Task: estimate the WC result for Au3NbSeS2Te in Cm.
Answer: CBM effective mass 0.24 m₀

Q: What does HSE12 give for ZrCu2As2 in P-3m1?
A: The frequency of the lowest Γ-point optical mode (negative values denote imaginary frequencies) is 87.61 cm^-1.

Q: What does PET-OMat-S (machine-learned potential) give for ZnAuBa4 in P4/mmm (remark: without LO-TO splitting)?
A: The maximum zone-center phonon frequency (no LO-TO splitting) is 96 cm^-1.

Q: What does HSE06 give for CaZnOS (calcium zinc oxysulfide) in P63mc?
A: The atomic volume is 17 A^3/atom.